First-principles data

| Compound | Symmetry | Case | Method | Result |
|---|---|---|---|---|
| BiScS3 | R-3 | - | HSE06+D3 | theoretical VBM–CBM gap 2.08 eV |
| Er₂RhSi₃ | P6₃/mmc | (0001) surface | r2SCAN+rVV10 | specific surface energy 2.10 J m-2 |